First-principles data

We ran hybrid DFT (HSE06) on a lithium substitutional on silver in AgIn in P6/mmm (1 in 18) and found that its average DOS within approximately ±0.4 eV of the Fermi level is 0.322 states/eV per atom. We ran optPBE-vdW on a nickel substitutional on copper in ScCu4In in F-43m (1 in 16) and found that its average DOS within approximately ±0.4 eV of the Fermi level is 0.388 states/eV per atom.